When CaCuZn4 (P-6m2) is calculated with r2SCAN, the solar absorptivity of a planar surface is 28 %, the plasmonic quality factor −ε1/ε2 at 800 nm is 1.71, the optical reflectivity at a wavelength of 800 nm is 82 %, the visible light transmittance of a film 10 nm thick is 33 %, the reflectance difference between polarizations at 800 nm is 5 points and the intermediate-to-maximum principal plasma frequency ratio is 0.78.

We ran a learned potential, harmonic, on a structure that the potential relaxed and DFT didn't on ordered Hf0.5Ti0.5 (P-6m2, hexagonal) and found that its frequency of the softest zone-centre optic mode with a machine-learning interatomic potential (negative when imaginary) is 123 cm^-1, its ω_max(Γ) (MLIP, no LO-TO splitting) is 154 cm^-1, its lowest phonon frequency at cell-doubling wavevectors from a machine-learning potential (negative if imaginary) is 57 cm^-1, its wavenumber of the largest imaginary mode from a machine-learned force field (written as negative, 0 if absent) is -41 cm^-1 and its MLIP maximum phonon frequency is 256 cm^-1.

When Tl2Ge2Se5 (C2/c) (temperature: 300, mass of: Tl, mass: 132.9) is calculated with Boltzmann equation in r2SCAN+rVV10, with Tl's mass set to 132.9, the relative coherence contribution to the lattice thermal conductivity at 300 K (BTE, r2SCAN, one element's mass changed) is 38 %, the four-phonon contribution to the total scattering rate of heat-carrying phonons at 300 K with one element's mass modified (BTE, r2SCAN) is 17 % and the phonon mean free path at 50% cumulative lattice thermal conductivity at 300 K (BTE, r2SCAN, one element's mass changed) is 17.1 nm.

We ran r2SCAN on LiLuO2 (I41/amd, tetragonal) and found that its electronic part of the relative permittivity (εel) is 3.65, its lowest optical phonon frequency at Γ is 121 cm^-1 and its highest Γ-point phonon frequency including LO–TO splitting is 690 cm^-1.

We ran PBEsol on Ca2SiS4 (Pnma) and found that its mass per unit volume is 2.33 g/cm^3.

When BiTaOF6 (Pnma, orthorhombic) is calculated with r2SCAN, on the structure from r2SCAN, the ε∞ (r2SCAN) is 3.09.

Measurements on Nb3Sn (Pm-3n) find a superconducting temperature of 18 K (zero field). When cubic Nb3Sn is calculated with anisotropic Eliashberg theory in PBEsol, the Tc (aniso. Eliashberg) is 32.1 K.

When La2S (R-3m, rhombohedral) is calculated with r2SCAN, the net spin moment is 0.00 μB/atom.